{"compound": "TiN", "space_group": "Fm3̄m", "system": "F at a vacancy trap on the N sublattice, 6 Ti and 12 N around the fluorine atom", "method": "r2SCAN", "shortest F-Ti distance [Å]": 2.31, "shortest F-N distance [Å]": 2.98, "distance of F from the nearest ideal N site (a vacated one) [Å]": 0.00}
{"compound": "AlTi", "space_group": "P4/mmm", "system": "F at a vacancy trap on the Al sublattice, F coordinated by 4 Ti", "method": "r2SCAN", "remark": "run without spin, though r2SCAN would give the crystal moments", "shortest F-Ti distance [Å]": 2.14, "distance of F from the nearest ideal Al site (a vacated one) [Å]": 1.26}
{"compound": "Al₃Ti", "space_group": "I4/mmm", "system": "F at a vacancy trap on the Al sublattice, lowest-energy Al site, F coordinated by 2 Ti and 2 Al", "method": "r2SCAN", "shortest F-Ti distance [Å]": 2.12, "shortest F-Al distance [Å]": 2.70, "distance of F from the nearest ideal Al site (a vacated one) [Å]": 0.55}